Simulation summary

Task: estimate the r2SCAN result for Rh₄Ge₃As [Pm, no. 6] (remark: metallic, and in good metals electrons carry most of the heat).
Answer: bulk over shear modulus 2.22, longitudinal sound speed 5.44 km/s, transverse sound speed 2.89 km/s, mean sound speed 3.23 km/s, Debye temperature 388 K and minimum lattice thermal conductivity 1.0 W/(m K)

Task: estimate the r2SCAN result for MgAg₈Ga₂ [C2/m, no. 12] (remark: metallic, and in good metals electrons carry most of the heat).
Answer: bulk over shear modulus 3.68, longitudinal sound speed 3.75 km/s, transverse sound speed 1.68 km/s, mean sound speed 1.89 km/s, Debye temperature 219 K and minimum lattice thermal conductivity 0.60 W/(m K)

Task: estimate the r2SCAN result for CoIrCuSi [F4̄3m, no. 216] (remark: metallic, and in good metals electrons carry most of the heat).
Answer: bulk over shear modulus 2.95, longitudinal sound speed 5.27 km/s, transverse sound speed 2.54 km/s, mean sound speed 2.86 km/s, Debye temperature 372 K and minimum lattice thermal conductivity 1.1 W/(m K)

Task: estimate the r2SCAN result for La₅Si₂Bi [I4/mcm, no. 140] (remark: metallic, and in good metals electrons carry most of the heat).
Answer: bulk over shear modulus 2.15, longitudinal sound speed 3.55 km/s, transverse sound speed 1.90 km/s, mean sound speed 2.12 km/s, Debye temperature 201 K and minimum lattice thermal conductivity 0.41 W/(m K)

Task: estimate the r²SCAN+rVV10 result for Ba₂BiAlS₅ [Pnma, no. 62].
Answer: bulk over shear modulus 1.68, longitudinal sound speed 3.72 km/s, transverse sound speed 2.14 km/s, mean sound speed 2.38 km/s, Debye temperature 237 K and minimum lattice thermal conductivity 0.50 W/(m K)

Q: What does r2SCAN give for Ho3Ir [Pnma] (remark: metallic, and in good metals electrons carry most of the heat)?
A: The bulk over shear modulus is 2.89, the longitudinal sound speed is 2.99 km/s, the transverse sound speed is 1.46 km/s, the mean sound speed is 1.64 km/s, the Debye temperature is 164 K and the minimum lattice thermal conductivity is 0.37 W/(m K).

Task: estimate the r2SCAN result for double perovskite Sr₂YSbO₆.
Answer: bulk over shear modulus 1.86, longitudinal sound speed 6.61 km/s, transverse sound speed 3.70 km/s, mean sound speed 4.12 km/s, Debye temperature 508 K and minimum lattice thermal conductivity 1.3 W/(m K)

Task: estimate the r²SCAN+rVV10 result for Cs2PuO2Cl4 [C2/m].
Answer: bulk over shear modulus 2.41, longitudinal sound speed 2.50 km/s, transverse sound speed 1.29 km/s, mean sound speed 1.45 km/s, Debye temperature 141 K and minimum lattice thermal conductivity 0.31 W/(m K)

Task: estimate the r2SCAN result for NiIr₃ [I4/mmm, no. 139] (remark: metallic, and in good metals electrons carry most of the heat).
Answer: bulk over shear modulus 1.88, longitudinal sound speed 5.35 km/s, transverse sound speed 2.98 km/s, mean sound speed 3.32 km/s, Debye temperature 416 K and minimum lattice thermal conductivity 1.1 W/(m K)

Q: What does r²SCAN+U give for TbMn₂O₅ [Pbam, no. 55]?
A: The bulk over shear modulus is 1.96, the longitudinal sound speed is 6.75 km/s, the transverse sound speed is 3.72 km/s, the mean sound speed is 4.14 km/s, the Debye temperature is 554 K and the minimum lattice thermal conductivity is 1.6 W/(m K).

Q: What does r2SCAN give for Mg₂(PO₄)(OH)·3H₂O [P2₁/c, no. 14]?
A: The bulk over shear modulus is 1.80, the longitudinal sound speed is 6.45 km/s, the transverse sound speed is 3.64 km/s, the mean sound speed is 4.05 km/s, the Debye temperature is 591 K and the minimum lattice thermal conductivity is 1.8 W/(m K).

Q: What does r2SCAN give for Ca₃Pd₆Al₂ [Im3̄m, no. 229] (remark: metallic, and in good metals electrons carry most of the heat)?
A: The bulk over shear modulus is 2.15, the longitudinal sound speed is 4.73 km/s, the transverse sound speed is 2.53 km/s, the mean sound speed is 2.83 km/s, the Debye temperature is 313 K and the minimum lattice thermal conductivity is 0.75 W/(m K).